DFT results

The (110) facet of tetragonal MgYPd2 (P4/mmm) (film 7.1 angstroms in thickness) was studied in DFT-PBEsol, where its work function equals 3.7 eV.